{"formula": "Ta5Ni8 (10-11)", "sg": "R-3m, #166", "case": "12.2 Å thick", "xc": "DFT-PBEsol", "density of states within about 0.2 eV of the Fermi energy [states/eV per atom]": 0.927}
{"formula": "NbFe3Ga2 (10-10)", "sg": "P-3m1, #164", "case": "7.1 Å thick", "xc": "DFT-PBEsol", "density of states within about 0.2 eV of the Fermi energy [states/eV per atom]": 0.920, "near-E_F spin polarization [%]": -41.41, "maximum site-projected spin moment [Bohr magnetons]": 2.050}
{"formula": "Hf5Ru4Zn", "sg": "P4/mmm, #123", "xc": "DFT-PBEsol", "density of states within about 0.2 eV of the Fermi energy [states/eV per atom]": 0.197, "Voigt–Reuss–Hill shear modulus [GPa]": 93.31, "polycrystalline Young's modulus (Hill) [GPa]": 240.3, "elastic constant C11 [GPa]": 349.8, "elastic constant C12 [GPa]": 111.9, "elastic constant C13 [GPa]": 123.9}
{"formula": "HfNiSi2 (100)", "sg": "P4/nmm, #129", "case": "7.3 Å thick", "xc": "DFT-r2SCAN", "density of states within about 0.2 eV of the Fermi energy [states/eV per atom]": 0.520}
{"formula": "MgRuCoSi (110)", "sg": "F-43m, #216", "case": "10.3 Å thick", "xc": "DFT-HSE06", "density of states within about 0.2 eV of the Fermi energy [states/eV per atom]": 0.332}
{"formula": "Ca2Zn3 (100)", "sg": "P4/mbm, #127", "case": "14.1 Å thick", "xc": "OFR2", "remark": "doubtful", "density of states within about 0.2 eV of the Fermi energy [states/eV per atom]": 0.630}
{"formula": "TiPdNiGa (110)", "sg": "F-43m, #216", "case": "4.2 Å thick", "xc": "DFT-PBEsol", "density of states within about 0.2 eV of the Fermi energy [states/eV per atom]": 1.052}
{"formula": "Ni8In", "sg": "I4/mmm, #139", "xc": "DFT-r2SCAN", "density of states within about 0.2 eV of the Fermi energy [states/eV per atom]": 1.177, "near-E_F spin polarization [%]": -68.22, "maximum site-projected spin moment [Bohr magnetons]": 0.613}
{"formula": "MnGaSi", "sg": "I4/mmm", "xc": "DFT-HSE06", "density of states within about 0.2 eV of the Fermi energy [states/eV per atom]": 0.209}
{"formula": "LaRhGa (11-20)", "sg": "P63/mmc, #194", "case": "6.5 Å thick", "xc": "DFT-HSE06", "remark": "doubtful: the cell's symmetry or starting geometry may have kept it from a lower structure", "density of states within about 0.2 eV of the Fermi energy [states/eV per atom]": 0.694}
{"formula": "Zr3RuRh2", "sg": "P-3m1, #164", "xc": "DFT-PBEsol", "density of states within about 0.2 eV of the Fermi energy [states/eV per atom]": 0.868}
{"formula": "InSn2", "sg": "I4/mmm", "case": "(001) surface, 14.7 Å film", "xc": "DFT (LDA)", "remark": "doubtful", "density of states within about 0.2 eV of the Fermi energy [states/eV per atom]": 0.635}
{"formula": "Sc4Ru3Ga", "sg": "R-3m", "case": "(10-10) surface, 5.2 Å film", "xc": "DFT-HSE06", "density of states within about 0.2 eV of the Fermi energy [states/eV per atom]": 0.388}
{"formula": "PtNi3Al6 (11-20)", "sg": "P3m1, #156", "case": "4.1 Å thick", "xc": "DFT-PBEsol", "density of states within about 0.2 eV of the Fermi energy [states/eV per atom]": 0.747}
{"formula": "SrMgZn (101)", "sg": "P4/nmm, #129", "case": "7.9 Å thick", "xc": "HSE03", "density of states within about 0.2 eV of the Fermi energy [states/eV per atom]": 0.671}
{"formula": "MoPt3 (110)", "sg": "Pmmm, #47", "case": "9.0 Å thick", "xc": "DFT-r2SCAN", "density of states within about 0.2 eV of the Fermi energy [states/eV per atom]": 0.864}
{"formula": "CaZn4Al2 (101)", "sg": "I4/mmm, #139", "case": "8.2 Å thick", "xc": "DFT-HSE06", "remark": "doubtful", "density of states within about 0.2 eV of the Fermi energy [states/eV per atom]": 0.378}
{"formula": "ZrGe", "sg": "Cmcm", "case": "(010) surface, 10.1 Å film", "xc": "DFT-HSE06", "density of states within about 0.2 eV of the Fermi energy [states/eV per atom]": 0.491}
{"formula": "LaPtAuGa2", "sg": "P4/nmm", "xc": "OFR2", "remark": "doubtful", "density of states within about 0.2 eV of the Fermi energy [states/eV per atom]": 0.540}
{"formula": "Ti2Ru", "sg": "Cmcm, #63", "xc": "vdW-DF-cx", "density of states within about 0.2 eV of the Fermi energy [states/eV per atom]": 0.807}
{"formula": "La2Cu2Ga", "sg": "Immm, #71", "xc": "DFT-r2SCAN", "density of states within about 0.2 eV of the Fermi energy [states/eV per atom]": 0.880}
{"formula": "Zr5MoRh4", "sg": "P4/mmm", "case": "(110) surface, 4.7 Å film", "xc": "DFT-HSE06", "remark": "doubtful", "density of states within about 0.2 eV of the Fermi energy [states/eV per atom]": 0.677}
{"formula": "Y2FeIrGa4", "sg": "Amm2, #38", "xc": "DFT-r2SCAN", "remark": "not the ground state", "density of states within about 0.2 eV of the Fermi energy [states/eV per atom]": 0.514, "near-E_F spin polarization [%]": -25.91, "maximum site-projected spin moment [Bohr magnetons]": 2.691}
{"formula": "Ti4O5 (001)", "sg": "I4/m, #87", "case": "8.3 Å thick", "xc": "DFT-r2SCAN", "density of states within about 0.2 eV of the Fermi energy [states/eV per atom]": 0.394}
{"formula": "CeGa2", "sg": "P6/mmm, #191", "xc": "DFT (LDA)", "density of states within about 0.2 eV of the Fermi energy [states/eV per atom]": 2.715, "average v_F [10⁵ m/s]": 0.773, "near-E_F spin polarization [%]": 70.17, "maximum site-projected spin moment [Bohr magnetons]": 0.479}
{"formula": "YPd6Zn5", "case": "(010) slab, film thickness ca. 12 Å, Miller indices {110} in the underlying tetragonal lattice, Ni substitution at the outermost Pd positions", "xc": "DFT-r2SCAN", "density of states within about 0.2 eV of the Fermi energy [states/eV per atom]": 0.455}
{"formula": "Ti3Se2", "sg": "I4/mmm, #139", "case": "isolated sheet, layer number N = 1", "xc": "DFT (LDA)", "density of states within about 0.2 eV of the Fermi energy [states/eV per atom]": 0.476}
{"formula": "Pt4AuCu", "sg": "P4/mmm", "case": "(110) surface, 7.8 Å film", "xc": "DFT-HSE06", "density of states within about 0.2 eV of the Fermi energy [states/eV per atom]": 0.588}
{"formula": "Cu5Zn2Al (100)", "sg": "I4/mmm, #139", "case": "5.6 Å thick", "xc": "HSE12s", "remark": "doubtful", "density of states within about 0.2 eV of the Fermi energy [states/eV per atom]": 0.245}
{"formula": "Ti2N (11-20)", "sg": "P-31m, #162", "case": "10.2 Å thick", "xc": "DFT-PBEsol", "density of states within about 0.2 eV of the Fermi energy [states/eV per atom]": 1.087}
{"formula": "InSn3Bi (010)", "sg": "P21/m, #11", "case": "6.0 Å thick", "xc": "HISS+SOC", "density of states within about 0.2 eV of the Fermi energy [states/eV per atom]": 0.381}
{"formula": "TaIr2", "sg": "Cmmm", "case": "(010) surface, 18.0 Å film", "xc": "DFT-r2SCAN", "density of states within about 0.2 eV of the Fermi energy [states/eV per atom]": 0.514}